First-principles data

Task: estimate the harmonic transition-state theory on r²SCAN+rVV10//rev-vdW-DF2 result for the reaction SiH3N(CH3)2* → SiH2N(CH3)2* + H* on Si-terminated C54-TiSi2(111) precovered with 5.9 I per nm² (1.36 nm² cell) (remark: the same calculation in rev-vdW-DF2 missed its lab check on clean surfaces' barriers; the layer has a lower arrangement that the search missed; the saddle has no imaginary mode on a rigid slab; the surface itself rearranges; any barrier to entering the layer is left out; may be too fast, as any rise to the separated fragments isn't counted).
Answer: log10 of the reaction probability per collision from the gas (300 °C, if the layer doesn't block it) -9.8

Task: estimate the harmonic transition-state theory on r²SCAN+rVV10//rev-vdW-DF2 result for the surface reaction CH3OH_ads → CH3O_ads + H_ads on Ir(111) with 2.9 × 10¹⁴ cm⁻² of preadsorbed PF3 (surface cell area 1.03 nm²) (remark: the same calculation in rev-vdW-DF2 missed its lab check on clean surfaces' barriers; any barrier to entering the layer is left out).
Answer: log10 of the reaction probability per collision from the gas (300 °C, if the layer doesn't block it) -2.2

Task: estimate the harmonic transition-state theory on r²SCAN+rVV10//rev-vdW-DF2 result for the CH3OH* → CH3O* + H* step on the (0001) facet of Ru precovered with 1.3 DMBD per nm² (1.59 nm² cell, dmbd: 2,3-dimethylbutadiene) (remark: the same calculation in rev-vdW-DF2 missed its lab check on clean surfaces' barriers; any barrier to entering the layer is left out).
Answer: log10 of the reaction probability per collision from the gas (300 °C, if the layer doesn't block it) -0.6

Q: What does harmonic transition-state theory on rev-vdW-DF2 give for the reaction RuO4* → RuO3* + O* on Ru/Si-terminated CsCl-type RuSi(110) precovered with 12.3 O per nm² (0.97 nm² cell) (remark: this method missed its lab check on clean surfaces' barriers; the layer has a lower arrangement that the search missed; the barrier may be too high, as the path starts above the reactants' lowest state; the surface itself rearranges; the layer rearranges into a higher form than its reference, and a lower one may exist; the search may have missed a lower arrangement of the layer; may include a further rebuilding of the surface; any barrier to entering the layer is left out; an earlier saddle may be higher; may be too fast, as any rise to the separated fragments isn't counted)?
A: The log10 of the reaction probability per collision from the gas (300 °C, if the layer doesn't block it) is 0.0.

Q: What does harmonic transition-state theory on rev-vdW-DF2 give for the reaction Cu(acac)2* → Cu(CH3C(O)CHC(CH2)O)(acac)* + H* on Al-terminated θ-CuAl2(001) precovered with 16.4 H per nm² (1.83 nm² cell, acac: acetylacetonate) (remark: this method missed its lab check on clean surfaces' barriers; the barrier may be too high, as the path starts above the reactants' lowest state; the surface itself rearranges; the layer rearranges into a higher form than its reference, and a lower one may exist; may include a further rebuilding of the surface; may be too fast, as any rise to the separated fragments isn't counted)?
A: The log10 of the reaction probability per collision from the gas (300 °C, if the layer doesn't block it) is 0.0.

Task: estimate the harmonic transition-state theory on RPBE//rev-vdW-DF2 result for the reaction Ni(CH2CHCH2)2* → Ni(CH2CHCH2)(CH2CCH2)* + H* on Ni-terminated δ-Ni2Si(100) (axes b < a < c) precovered with 22.9 Ni per nm² (1.05 nm² cell) (remark: the program warned about an electronic state; only an estimate, as no saddle converged; may be too fast, as any rise to the separated fragments isn't counted).
Answer: log10 of the reaction probability per collision from the gas (300 °C) 0.0

Q: What does harmonic transition-state theory on r²SCAN+rVV10//rev-vdW-DF2 give for the decomposition of NiCl2* to NiCl* + Cl* on the Al/Ni termination of NiAl(110) in the presence of preadsorbed aluminum (12.8 atoms/nm²) (surface cell area 0.94 nm²) (remark: the same calculation in rev-vdW-DF2 missed its lab check on clean surfaces' barriers)?
A: The log10 of the reaction probability per collision from the gas (300 °C) is 0.0.

Task: estimate the harmonic transition-state theory on RPBE//rev-vdW-DF2 result for the reaction MoCp2Cl2* → Mo(cyclo[CCHCHCHCH])CpCl2* + H* on Mo(110) precovered with 11.4 O per nm² (surface cell area 1.75 nm²) (remark: the layer has a lower arrangement that the search missed; the layer rearranges into a higher form than its reference, and a lower one may exist; any barrier to entering the layer is left out; may be too fast, as any rise to the separated fragments isn't counted).
Answer: log10 of the reaction probability per collision from the gas (300 °C, if the layer doesn't block it) -13.8

Task: estimate the harmonic transition-state theory on rev-vdW-DF2 result for the reaction C6H6* → cyclo[CCHCHCHCHCH]* + H* on Si-terminated tetragonal WSi2(112) precovered with 14.5 Si per nm² (surface cell area 1.24 nm²) (remark: this method missed its lab check on clean surfaces' barriers; the search may have missed a lower arrangement of the layer).
Answer: log10 of the reaction probability per collision from the gas (300 °C) -3.9

Task: estimate the harmonic transition-state theory on rev-vdW-DF2 result for HF(ads) → F(ads) + H(ads) on Al/Ir-terminated IrAl(110) with a preadsorbed F coverage of 11.7 nm⁻² (surface cell area 1.02 nm²) (remark: this method missed its lab check on clean surfaces' barriers; the layer has a lower arrangement that the search missed; the surface itself rearranges; counts from the reactant's rearranged layer; the top may be too high, as its layer is in a higher form than the reactant's; may include a further rebuilding of the surface; any barrier to entering the layer is left out).
Answer: log10 of the reaction probability per collision from the gas (300 °C, if the layer doesn't block it) -2.2

Q: What does harmonic transition-state theory on rev-vdW-DF2 give for the reaction SiH3N(CH3)2* → SiH2N(CH3)2* + H* on Ni/Si-terminated NiSi(111) precovered with 1.9 (Cp) per nm² (1.54 nm² cell) (remark: this method missed its lab check on clean surfaces' barriers; the saddle has no imaginary mode on a rigid slab; any barrier to entering the layer is left out; the saddle is mainly another motion than the bond's breaking; may be too fast, as any rise to the separated fragments isn't counted)?
A: The log10 of the reaction probability per collision from the gas (300 °C, if the layer doesn't block it) is -1.0.

Task: estimate the harmonic transition-state theory on RPBE//rev-vdW-DF2 result for the reaction RuF5* → RuF4* + F* on Al-terminated RuAl(100) precovered with 2.8 CH3CH(CH2)CH3 per nm² (1.07 nm² cell) (remark: any barrier to entering the layer is left out; may be too fast, as any rise to the separated fragments isn't counted).
Answer: log10 of the reaction probability per collision from the gas (300 °C, if the layer doesn't block it) 0.0

Task: estimate the harmonic transition-state theory on RPBE//rev-vdW-DF2 result for the reaction SiH3N(CH3)2* → N(CH3)2* + SiH3* on Si-terminated PtSi(011) (axes b < a < c) precovered with 6.3 Cl per nm² (surface cell area 1.58 nm²) (remark: the surface itself rearranges; may be too fast, as any rise to the separated fragments isn't counted).
Answer: log10 of the reaction probability per collision from the gas (300 °C, if the layer doesn't block it) -30.0

Task: estimate the harmonic transition-state theory on r²SCAN+rVV10//rev-vdW-DF2 result for the reaction Rh(EtCp)(cod)* → Rh(cyclo[CH2CH2CHCHCH2CHCHCH])(EtCp)* + H* on Rh(111) precovered with 7.6 O per nm² (1.57 nm² cell, cod: 1,5-cyclooctadiene) (remark: the same calculation in rev-vdW-DF2 missed its lab check on clean surfaces' barriers; the layer has a lower arrangement that the search missed; the layer rearranges into a higher form than its reference, and a lower one may exist; the search may have missed a lower arrangement of the layer; any barrier to entering the layer is left out; the slab's lower magnetic state isn't used; may be too fast, as any rise to the separated fragments isn't counted).
Answer: log10 of the reaction probability per collision from the gas (300 °C, if the layer doesn't block it) 0.0

Task: estimate the harmonic transition-state theory on rev-vdW-DF2 result for the SiCl3–H bond-breaking step SiHCl3* → SiCl3* + H* on Si-terminated NiSi2(111) with 5.2 CH2CHCH2 nm⁻² preadsorbed (surface cell area 1.15 nm²) (remark: this method missed its lab check on clean surfaces' barriers; the layer has a lower arrangement that the search missed; the surface itself rearranges; the search may have missed a lower arrangement of the layer; no saddle was found on the path; may be too fast, as any rise to the separated fragments isn't counted).
Answer: log10 of the reaction probability per collision from the gas (300 °C, if the layer doesn't block it) -7.0

Task: estimate the harmonic transition-state theory on RPBE//rev-vdW-DF2 result for the bond-breaking step that turns adsorbed Al(C2H5)2Cl into adsorbed Al(C2H5)2 plus chlorine adatom on Al/Sc-terminated Al3Sc(111) (remark: no saddle was found on the path).
Answer: log10 of the reaction probability per collision from the gas (300 °C) -1.7

Q: What does harmonic transition-state theory on RPBE//rev-vdW-DF2 give for the splitting of SiH3CH3* into CH3* and SiH3* on the silicon-terminated (10-12) face of NbSi2 already carrying 9.1 adsorbed chlorine atoms per square nanometer (surface cell area 1.53 nm²) (remark: the layer has a lower arrangement that the search missed; the surface itself rearranges; the layer rearranges into a lower form than its reference; the search may have missed a lower arrangement of the layer; may include a further rebuilding of the surface; only an estimate, as no saddle converged)?
A: The log10 of the reaction probability per collision from the gas (300 °C, if the layer doesn't block it) is -25.2.

Task: estimate the harmonic transition-state theory on optB88-vdW//rev-vdW-DF2 result for the SiF4* → SiF3* + F* step on Mo3Si(110) with Si termination and 14.8 F per nm² preadsorbed (surface cell area 1.35 nm²) (remark: the same calculation in rev-vdW-DF2 missed its lab check on clean surfaces' barriers; the layer has a lower arrangement that the search missed; the barrier may be too high, as the path starts above the reactants' lowest state; the surface itself rearranges; counts from the reactant's rearranged layer; the top may be too high, as its layer is in a higher form than the reactant's; may include a further rebuilding of the surface).
Answer: log10 of the reaction probability per collision from the gas (300 °C, if the layer doesn't block it) -23.6

Task: estimate the harmonic transition-state theory on rev-vdW-DF2 result for the reaction Co(EtCp)2* → Co(cyclo[C(CHCH3)CHCHCHCH])(EtCp)* + H* on Si-terminated CoSi2(111) precovered with 8.1 H per nm² (surface cell area 1.49 nm²) (remark: this method missed its lab check on clean surfaces' barriers; the layer has a lower arrangement that the search missed; any barrier to entering the layer is left out; may be too fast, as any rise to the separated fragments isn't counted).
Answer: log10 of the reaction probability per collision from the gas (300 °C, if the layer doesn't block it) -4.6

Q: What does harmonic transition-state theory on RPBE//rev-vdW-DF2 give for the reaction Mo(CO)6* → Mo(CO)5* + CO* on Si-terminated Mo5Si3(110)?
A: The log10 of the reaction probability per collision from the gas (300 °C) is -19.2.

Q: What does harmonic transition-state theory on r²SCAN+rVV10//rev-vdW-DF2 give for the dissociation of adsorbed RhCl3 into adsorbed RhCl2 and Cl on CH3CH(CH2)CH3-precovered Al/Rh-terminated RhAl(110) (3.0 CH3CH(CH2)CH3/nm²) (surface cell area 1.01 nm²) (remark: the same calculation in rev-vdW-DF2 missed its lab check on clean surfaces' barriers; the layer rearranges into a higher form than its reference, and a lower one may exist; may be too fast, as any rise to the separated fragments isn't counted)?
A: The log10 of the reaction probability per collision from the gas (300 °C, if the layer doesn't block it) is 0.0.

Task: estimate the harmonic transition-state theory on RPBE//rev-vdW-DF2 result for the reaction Co(acac)3* → Co(CH3C(O)CHC(CH2)O)(acac)2* + H* on Co/Si-terminated CoSi(100) precovered with 1.9 N(CH3)2 per nm² (1.56 nm² cell, acac: acetylacetonate) (remark: any barrier to entering the layer is left out; may be too fast, as any rise to the separated fragments isn't counted).
Answer: log10 of the reaction probability per collision from the gas (300 °C, if the layer doesn't block it) -35.8